Computed values

Al4N3P (P-43m, cubic) was studied in optB88-vdW, where its Voigt–Reuss–Hill shear modulus equals 87.91 GPa, its Hill-averaged Young's modulus equals 221.0 GPa, its C11 equals 225.4 GPa, its C12 equals 114.6 GPa, its C44 equals 119.8 GPa and its Poisson's ratio νH in the Hill approximation equals 0.257. W4SeTe7 (P3m1) (-2% uniaxial strain along [1-100]) was studied in rev-vdW-DF2, where its total energy per atom referenced to zero strain equals 4.379 meV per atom and its σ (uniaxial, tension positive) equals -2.839 GPa. Ge2C (Fd-3m, cubic) was studied in GFN1-xTB (tight binding), where its mean atomic volume equals 15.2 Å^3/atom. AlAg (P-6m2, hexagonal) was studied in DFT (PBEsol), where its density of states within about 0.2 eV of the Fermi energy equals 0.241 states/eV per atom, its Fermi-surface average of vF equals 9.905 10⁵ m/s, its direction-averaged Drude plasma frequency equals 6.899 eV, its unscreened plasma energy in the basal plane equals 6.895 eV, its free-carrier plasma energy in the c direction equals 6.907 eV and its ρ × λ (directional average) equals 12.07 10⁻¹⁶ Ω m².